At the r2SCAN+rVV10 level, Pnma NiSi(111) on R-3m Sb(0001) shows a work of separation of 1.52 J/m², a minimum distance across the interface d_min of 2.42 Å and a ΔΦ (film relative to the substrate) of 0.228 eV.
At the r2SCAN+rVV10 level, Pnna GeAsSe (001) on top of I41/a CaWO4 (001) shows a work of separation of 0.335 J/m², a minimum distance across the interface d_min of 3.07 Å and an interface dipole potential of -0.264 eV.
According to r2SCAN+rVV10, Pm-3n Nb3Sn(100) on P63/mmc Ta2GaC(0001) has a work of separation of 4.39 J/m², a minimum distance across the interface d_min of 2.86 Å and a ΔΦ (film relative to the substrate) of -0.911 eV.
According to r2SCAN+rVV10, AgMg (110) deposited on TaN-terminated Ta2N (11−21) (ε-Fe2N type) has a work of separation of 2.35 J/m², a work of adhesion Wad (at most 2γ_metal) of 2.18 J/m², a Young–Dupré contact angle of 0 ° and a separation between the metal and substrate slabs of 2.27 Å.
According to r2SCAN+rVV10, Pm-3m NdCd(110) on P42/mmc PtS(101) (remark: this method failed a lab check: work of separation) has a work of separation of 2.58 J/m².
At the r2SCAN+rVV10 level, P21/c Ca3WO6 (10-1) on top of Ia-3 La2O3 (110) shows a work of separation of 1.51 J/m², a minimum distance across the interface d_min of 1.93 Å and an interface dipole potential of 1.83 eV.
According to r2SCAN+rVV10, F-43m GaP (100) on top of Pnma Sb2Se3 (100) has a work of separation of 0.893 J/m², a minimum distance across the interface d_min of 2.39 Å and an interface dipole potential of 0.807 eV.
At the r2SCAN+rVV10 level, P6/mmm BaAg5 (0001) on top of P63/mmc MoSe2 (0001) (remark: this method failed a lab check: work of separation) shows a work of separation of 0.800 J/m².
According to r2SCAN+rVV10, C2/m SrBi2O4 (100) on top of F-43m ZnS (110) has a work of separation of 0.327 J/m², a minimum distance across the interface d_min of 1.97 Å and an interface dipole potential of -1.23 eV.
At the r2SCAN+rVV10 level, 4H SiC (11-20) on top of P21/c TaON (100) shows a work of separation of 3.71 J/m², a minimum distance across the interface d_min of 1.65 Å and an interface dipole potential of -0.220 eV.
According to r2SCAN+rVV10, P-3m1 PdTe2(0001) on Im-3m W(110) has a work of separation of 2.44 J/m², a minimum distance across the interface d_min of 2.67 Å and a ΔΦ (film relative to the substrate) of -0.100 eV.
According to r2SCAN+rVV10, I4/mcm Ta5Ge3(101) on Fm-3m Al(111) has a work of separation of 2.89 J/m², a minimum distance across the interface d_min of 2.57 Å and a ΔΦ (film relative to the substrate) of -0.203 eV.